Simulation summary

Within PBEsol, TiHfCr4 (space group No. 216) is found to have a bulk elastic modulus of 210 GPa.
zinc oxide (space group No. 156) (+1.2% biaxial strain in the (0001) plane) was studied in DD-RSH-CAM, where its theoretical E_gap equals 3.75 eV. Experimentally, unstrained ZnO (P63mc) has a band gap of 3.4 eV (0 K).
Within HISS, LaZnSi (space group P4/nmm) is found to have an elastic tensor component C33 of 103.3 GPa, an elastic tensor component C44 of 34.67 GPa, a ν_VRH of 0.318, an aggregate compressional wave velocity VP of 3.922 km s⁻¹, a S-wave velocity of the polycrystalline material of 2.027 km s⁻¹ and an elastic Debye temperature θD of 237.1 K.
Within HSE06, NaAlAsH (space group P63mc) (at 6 GPa) is found to have a lowest Γ-point phonon frequency excluding acoustic modes (imaginary reported as negative) of 78.00 cm^-1.
SrLa2AlN (space group No. 123) was studied in PBEsol, where its bulk elastic modulus equals 61 GPa.
WC-type tantalum carbide was studied in MGGAC, where its electronic density of states near the Fermi level (within about 0.2 eV) equals 0.793 states/eV per atom and its average band velocity magnitude at EF equals 3.721 10⁵ m/s.
CsPbBiI6 (space group P312) was studied in PBEsol, where its mean high-frequency relative permittivity equals 4.369, its direction-averaged n(0) equals 2.090 and its birefringence Δn (ne − no) equals -0.291.
RbBa2SbO (space group No. 123) was studied in SCAN, where its V/N equals 32.0 Å^3/atom.
Within LDA+U, CuGa2AsSeS (space group No. 20) is found to have a hole effective mass (harmonic mean over directions) of 0.147 mₑ and a mixing energy relative to CuGa2AsSe2 and CuGa2AsS2 in the I-4m2 structure of -0.662 meV atom⁻¹.
Within PBEsol, RbAuSeO2 (space group No. 15) is found to have a static dielectric constant ε0 of 7.4.
Within PBEsol, LiNbSO6 (space group No. 146) is found to have a bulk elastic modulus of 154 GPa.
K2Ba2AsP (space group No. 115) was studied in PBEsol (remark: doubtful), where its hole effective mass (harmonic mean over directions) equals 1.175 mₑ.
Within HSE06+D3, CaMgAsCl (space group R-3m) (at 6 GPa) is found to have a unit cell dimension a of 4.222 Å, a cell length c of 33.42 Å, a crystallographic density Dx of 3.374 g/cm^3, a ⟨dNN⟩ of 2.627 Å, a smallest first-neighbour distance of calcium of 2.685 Å and a longest Ca bond length in the first coordination shell of 2.982 Å.
Within PBEsol, Sn6Se2Te3S (space group No. 5) (remark: without LO-TO splitting) is found to have an ω_max(Γ) of 142 cm^-1.
In2AlBN4 (space group No. 82) was studied in PET-OMat-S (machine-learned potential), where its V/N equals 11.4 Å^3/atom.
potassium metagallate (space group No. 194) was studied in PBEsol, where its elastic tensor component C33 equals 237.9 GPa, its elastic tensor component C44 equals 49.79 GPa, its ν_VRH equals 0.280, its aggregate compressional wave velocity VP equals 6.407 km s⁻¹, its S-wave velocity of the polycrystalline material equals 3.540 km s⁻¹ and its elastic Debye temperature θD equals 512.7 K.
CsKHgO2 (space group No. 107) (on the lattice of CsRbHgO2) was studied in TASK, where its theoretical E_gap equals 3.59 eV.
K3AgBr2 (space group No. 139) was studied in r2SCAN, where its formation energy from the elements equals -1.30 eV atom⁻¹.
Pt2CuGa2 (space group No. 164) was studied in PET-OMat-S (machine-learned potential), where its bulk elastic modulus equals 136 GPa.
Within SevenNet-l3i5 (machine-learned potential), BaHfRhP2 (space group No. 22) is found to have a V/N of 22.3 Å^3/atom.
LiLuRuH6 (space group No. 216) was studied in PBEsol, where its formation energy from the elements equals -0.59 eV atom⁻¹.
Ba6Sr2MgCa3 (space group No. 44) (+1.5% uniaxial strain along [100], other dimensions held) was studied in HSE06, where its elastic strain energy equals 0.799 meV atom⁻¹ and its uniaxial stress σ (positive in tension) equals 0.288 GPa.
Within PBEsol, AgBiF4 (space group P4/mmm) is found to have a formation energy from the elements of -1.92 eV atom⁻¹.
Within r2SCAN, In4As3P (space group No. 221) is found to have a V/N of 22.4 Å^3/atom.
CuPt4Al5 (space group No. 83) was studied in TPSS, where its theoretical E_gap equals 0.00 eV.
Within N12, Cs2NaLuI6 (space group No. 225) is found to have a V/N of 45.1 Å^3/atom.
Within r2SCAN, Sn2CAs4 (space group No. 41) is found to have a V/N of 28.8 Å^3/atom.
Within r2SCAN+rVV10, Mo2Mn3Si (space group No. 166) is found to have an electronic density of states near the Fermi level (within about 0.2 eV) of 0.671 states/eV per atom, a spin polarisation of the electronic states near the Fermi level of 60.61 % and a maximum local spin moment of 1.837 Bohr magnetons.
Within HSE06, Y2Ni2Te (space group No. 187) (+2% biaxial strain in the (0001) plane, other dimensions held) is found to have an electronic density of states near the Fermi level (within about 0.2 eV) of 0.598 states/eV per atom, an elastic strain energy of 8.737 meV atom⁻¹ and an average in-plane stress (σxx + σyy)/2 (tensile > 0) of 3.355 GPa.
BaRh2Cu3 (space group No. 191) was studied in optB88-vdW, where its electronic density of states near the Fermi level (within about 0.2 eV) equals 0.800 states/eV per atom.
27R-silicon carbide (+3% uniaxial strain along [1-100], other dimensions held) was studied in MEAM (force field), where its lowest Γ-point phonon frequency excluding acoustic modes (imaginary reported as negative) equals 70.62 cm^-1.
LiIrAs2O6 (space group R3) was studied in MACE-MPA-0 (machine-learned potential) (remark: doubtful: it relaxed to a cell whose proportions differ from the given one's by over 8%), where its Hill shear modulus equals 12.47 GPa, its VRH Young's modulus equals 32.57 GPa, its elastic tensor component C11 equals 102.3 GPa, its elastic tensor component C12 equals 40.28 GPa, its elastic tensor component C13 equals 0.01 GPa and its elastic tensor component C33 equals 29.81 GPa.